Calculated properties

Q: What does rSCAN give for VF3 (Pm-3m)?
A: The net magnetic moment is 0.5 μB per atom.

Task: estimate the PBEsol result for ordered In0.5Al0.5P0.25As0.75 (P3m1) ((10-10) biaxial strain, ε = +2.4%) (remark: without LO-TO splitting).
Answer: highest zone-center phonon frequency 398 cm⁻¹